[r2SCAN] low-density a-InGaZnO₄ model with ρ = 5.53 g·cm⁻³, Ga atom (bonded to 4 O; to 5 O without the defect; 3.71 Å from the defect) at an O vacancy holding two H (charge 0; as two H on metals; the missing O was bonded to 3 In and 1 Ga; nearest metals Ga at 1.9 Å, In at 2.3 Å, In at 2.4 Å, In at 2.8 Å and In at 3.6 Å) (remark: not checked against measurements; a learned potential made the glass; includes a lasting rearrangement of the glass; with the core hole its sign may differ): ΔEB(Ga 1s, initial state) with respect to the pristine-film Ga average = -0.14 eV, initial-state ΔBE(Ga 1s) vs. the same atom without the defect = -0.21 eV
[rev-vdW-DF2] H loss from CH₂NH* to give CH₂N* and H* on the N-terminated (101̄1) facet of epsilon-TaN: transition-state N–H bond length for the bond being broken = 1.37 Å, magnitude of the imaginary frequency at the transition state in the rigid-slab approximation = 1578 1/cm, Bader charge on the adsorbate in the transition state (net) = -0.82 e, zero-point energy contribution to the forward activation barrier = -0.18 eV